Calculated properties

crystal	space group	case	method	remark	result
BaGa3Al4	P4/mmm	Ge substituting for Ga (8-fold site), 1 in 24	r²SCAN	-	average DOS within approximately ±0.4 eV of the Fermi level 0.207 states/eV per atom
Al1 Cs2 F6 Na1	Fm-3m	neutral Al vacancy, 40 atoms per supercell, pure elements as reference	LDA	doubtful: it includes the strain energy of another functional's geometry	E_form 17.80 eV
MnRhCoGa	F-43m	-	r²SCAN	-	average DOS within approximately ±0.4 eV of the Fermi level 0.683 states/eV per atom; spin polarisation near the Fermi level -0.09 %; highest spin moment of any atom 3.495 μ_B
Ba6Ni5O15	R32	Pt substituting for Ni (site 2 of 3), 1 in 5	PBEsol	-	net μ_spin per cell 2 μ_B; highest spin moment of any atom 1.458 μ_B